Calculated properties

α-Mn₂O₃ [Pbca]; r2SCAN+U; valence band edge splitting ΔEv between spin channels 2.40 eV; opposite-spin CBM relative to the overall CBM 2.16 eV
TiRh₄Ir [Cmmm]; r²SCAN; interband part of Im ε(ω) at a photon energy of 0.5 eV 139; interband part of Im ε(ω) at a photon energy of 0.75 eV 95; interband part of Im ε(ω) at a photon energy of 1 eV 72; interband part of Im ε(ω) at a photon energy of 1.25 eV 63; interband part of Im ε(ω) at a photon energy of 1.5 eV 56; interband part of Im ε(ω) at a photon energy of 2 eV 38
Dy₂O₃ [R-3c]; r²SCAN; EFG tensor eigenvalue Vzz for O -0.80 ×10²¹ V/m²; asymmetry parameter of the electric field gradient at O 0.28; magnitude of the O quadrupole coupling constant 0.494 MHz; max. NQR freq. (O) 0.146 MHz
Ba2SrBiO6 [P-31c]; r²SCAN; EFG tensor eigenvalue Vzz for Ba 3.52 ×10²¹ V/m²; asymmetry parameter of the electric field gradient at Ba 0.00; magnitude of the Ba quadrupole coupling constant 20.1 MHz; max. NQR freq. (Ba) 10.0 MHz; EFG tensor eigenvalue Vzz for Sr 6.93 ×10²¹ V/m²; asymmetry parameter of the electric field gradient at Sr 0.00
Sc₃HfIn₄ [Pmma]; r²SCAN; atomic volume 22.1 Å³ per atom
Mn5Si3 [I4/mcm]; r²SCAN; resistivity–mean free path product along the worst axis 25.5 ×10⁻¹⁶ Ω m²
C₁₆H₁₂O₂S [P-1]; r2SCAN+rVV10 shifted to the HSE06 gap; refractive index extrapolated to infinite wavelength 1.88; ε_inf 3.52; index of refraction at 589 nm 1.95; long-wavelength birefringence 0.342; birefringence Δn at 589 nm 0.399; Abbe number 14
Cd₂(SeO₃)F₂ [Pnma]; r²SCAN; effective electron mass in the b direction 1.3 mₑ; electron effective mass me* along the c direction 1.4 mₑ; me* along a 1.4 mₑ